Simulation summary

- CuGaS$_2$ in P3m1, trigonal, (11$\bar{2}$0) surface plane, 7.5 Å thick: DFT-PBEsol E$_{vac}$ − E$_{CBM}$ 4.18 eV
- L12 Fe$_3$Pd, (111) surface plane, 6.5 Å thick: DFT-PBE density of electronic states g(E) within roughly 0.2 eV on either side of the Fermi level 1.367 states/eV per atom, degree of spin polarisation around E$_F$ -68.36 %
- Cu$_2$NI in C2, monoclinic, (100) surface plane, 4.7 Å thick: DFT-PBEsol computed band gap 0.36 eV
- CaMg$_2$ in P6$_3$/mmc, hexagonal, La-for-Ca substitution (La$_{\mathrm{Ca}}$), on 1 of 12 sublattice sites: DFT-PBEsol (remark: doubtful) ΔE$_{sub}$ 0.02 eV
- ordered Hf$_{0.75}$Zr$_{0.25}$O$_2$ in Amm2, orthorhombic, Ta-for-Hf substitution (Ta$_{\mathrm{Hf}}$) (site 1 of 2), on 1 of 6 sublattice sites: DFT-PBEsol net spin magnetization integrated over the cell 0.962 Bohr magnetons
- Al3BP4 in Cm, (010) surface, 5.6 Å film: PBE0@PBE ionization energy 6.36 eV
- Mn3O4 in I41/amd, Cd substituting for Mn (site 1 of 2), 1 in 12: revPBE (remark: not the ground state) net spin magnetization integrated over the cell 47 Bohr magnetons, largest single-site spin moment (m$_{max}$) 4.535 Bohr magnetons
- Ta2NbAl9 in C2/m, neutral Ta vacancy, 36-atom cell: DFT (LDA) mean radial shift ⟨Δr⟩ of the defect's first neighbours (negative if inward) -0.026 angstrom, maximum displacement of a host atom from its unrelaxed position 0.133 angstrom